Computed values

At the r2SCAN+SOC level, SeF [P1] shows a SOC-induced valence-band spin splitting of 160 meV, a spin-splitting energy ΔE (CB) of 13 meV and a linear spin-splitting coefficient of the conduction band of 0.21 eV Å.
At the r2SCAN+SOC level, SrNi₂S₄ [P2₁/m] shows a SOC-induced valence-band spin splitting of 0.00 meV, a valence-band spin-splitting coefficient α of 0.00 eV Å, a spin-splitting energy ΔE (CB) of 0.00 meV and a linear spin-splitting coefficient of the conduction band of 0.00 eV Å.
At the r2SCAN+SOC level, AgPt₂Se₃ [P-3m1] shows a SOC-induced valence-band spin splitting of 0.00 meV, a valence-band spin-splitting coefficient α of 0.00 eV Å, a spin-splitting energy ΔE (CB) of 0.00 meV and a linear spin-splitting coefficient of the conduction band of 0.00 eV Å.
At the r2SCAN+SOC level, Ba₃TeO₄Br₂ [Amm2] shows a SOC-induced valence-band spin splitting of 12 meV, a spin-splitting energy ΔE (CB) of 60 meV and a linear spin-splitting coefficient of the conduction band of 0.24 eV Å.
According to r2SCAN+SOC, K₂Mg₂Ge₂O₇ [P-31m] has a SOC-induced valence-band spin splitting of 0.00 meV, a valence-band spin-splitting coefficient α of 0.00 eV Å, a spin-splitting energy ΔE (CB) of 0.00 meV and a linear spin-splitting coefficient of the conduction band of 0.00 eV Å.
At the r2SCAN+SOC level, K₈I₃BrCl₄ [R-3m] shows a SOC-induced valence-band spin splitting of 0.00 meV, a valence-band spin-splitting coefficient α of 0.00 eV Å, a spin-splitting energy ΔE (CB) of 0.00 meV and a linear spin-splitting coefficient of the conduction band of 0.00 eV Å.
According to r2SCAN+SOC, ordered GeSe₀.₅S₀.₅ [R3m] has a SOC-induced valence-band spin splitting of 49 meV, a valence-band spin-splitting coefficient α of 0.33 eV Å and a spin-splitting energy ΔE (CB) of 25 meV.
According to r2SCAN+SOC, C₈H₁₂Cl₂N₆O₄ [C2/c] has a SOC-induced valence-band spin splitting of 0.00 meV, a valence-band spin-splitting coefficient α of 0.00 eV Å, a spin-splitting energy ΔE (CB) of 0.00 meV and a linear spin-splitting coefficient of the conduction band of 0.00 eV Å.